Computed values

Within HSE06, Mg on B's site next to O on N's site in BN (space group F-43m) (in its lowest form at each charge) (remark: not checked against measurements) is found to have a lowest principal value of the elastic dipole (positive if it expands the crystal) (charge 0) of 23.0 eV, a middle principal value of the elastic dipole (positive if it expands the crystal) (charge 0) of 24.2 eV and a highest principal value of the elastic dipole (positive if it expands the crystal) (charge 0) of 24.2 eV.
Within rev-vdW-DF2, the band of the twist of CH2 bonded to C and N (mixed with the rock of CH3 bonded to C; the lower in wavenumber of 2 such; one mode per cell) at the reacting site before the step O-SiH2(NEt2)* + H2O → O-SiH2(OH)* + HNEt2 (earlier: SiH2(NEt2)2 binds at O-H and loses NEt2 as HNEt2) on amorphous InGaZnO4 with 6.9 OH per nm² (1.2 nm² cell) (remark: not checked against measurements; one small patch, and a learned potential made the glass) is found to have an infrared intensity (per cell, field normal to the surface) of 3.1 km/mol.
Within rev-vdW-DF2//r2SCAN+rVV10, the reaction 1/2 O2(g) → O(surface) on initially unpassivated palladium (111) surface with oxygen adsorbed to an areal density of 22.9 atoms/nm² (surface unit cell of 0.79 nm²) (remark: r2SCAN+rVV10 missed its lab check; a rebuilt layer, which a real surface needn't reach; its electronic state is in doubt; r2SCAN+rVV10's magnetism here may be an artefact) is found to have a mean reaction energy (from zero up to this coverage) of -0.79 eV and a mean reaction energy (from 15.3 per nm² up to this coverage) of -0.70 eV.
vanadium nitride (space group #225) (pure shear stress on the (001) plane in the [110] direction) was studied in r2SCAN (remark: in r2SCAN the structure is unstable, or nearly so, even before it's strained; run without spin, though a magnetic state lies lower at the highest stress), where its true shear stress (at 1.4% shear strain) equals 2.08 GPa, its true shear stress (at 3.5% shear strain) equals 5.06 GPa, its true shear stress (at 7% shear strain) equals 9.62 GPa, its true shear stress (at 10.5% shear strain) equals 13.4 GPa, its true shear stress (at 14% shear strain) equals 16.2 GPa and its true shear stress (at 17.5% shear strain) equals 18.7 GPa.
Within r2SCAN, an H atom (neighbours Ga at 1.55 Å (which has 4 O); nearest O at 2.52 and 2.56 Å) at an O vacancy with one H 3.0 Å away (charge 0; as H on metal; the missing O was bonded to 3 Ga; the metals nearest to the vacant site are Ga at 1.2 Å, Ga at 1.8 Å, Ga at 2.5 Å, Ga at 3.1 Å and Ga at 3.2 Å) in non-crystalline Ga<sub>2</sub>O<sub>3</sub> (remark: a learned potential made the glass; this form is never the stable one in HSE06) is found to have a net s spin on the atom (in its PAW sphere) of 0.005 electrons.
Within ωB97M-V//ωB97X-D3(BJ), the gas-phase reaction Hf(CH3)2Cp2 + SiCl(OSiH3)3 → Hf(CH3)2CpCl + Si(OSiH3)3(cyclo[CHCHCHCHCH]) (second reactant: a molecular model of a chloride; surface modeled: silica) (remark: not checked against measurements) is found to have a reaction enthalpy at 298 K of 56.1 kJ/mol, a Gibbs energy of reaction at 100 °C and 1 bar of 47.8 kJ/mol, a Gibbs energy of reaction at 200 °C and 1 bar of 45.3 kJ/mol, a Gibbs energy of reaction at 300 °C and 1 bar of 42.7 kJ/mol and a Gibbs energy of reaction at 400 °C and 1 bar of 40.0 kJ/mol.
the reaction MoO2F2* → MoOF2* + O* on Mo(110) precovered with 14.3 Zn per nm² (1.12 nm² cell) was studied in RPBE//rev-vdW-DF2 (remark: the barrier may be too high, as the path starts above the reactants' lowest state; the clean surface was searched harder than the layer), where its energy of the transition state less that on the clean surface, both relative to the gas equals 3.73 eV.
CO<sub>2</sub>* → CO* + O* on Ir(211) precovered with 7.3 × 10¹⁴ CO cm⁻² (1.09 nm² surface supercell) was studied in harmonic transition-state theory on optB88-vdW//rev-vdW-DF2 (remark: the same calculation in rev-vdW-DF2 missed its lab check on clean surfaces' barriers; the layer has a lower arrangement that the search missed; the barrier may be too high, as the path starts above the reactants' lowest state; counts from the reactant's rearranged layer), where its log10 of the reaction probability per collision from the gas (300 °C, if the layer doesn't block it) equals -7.7.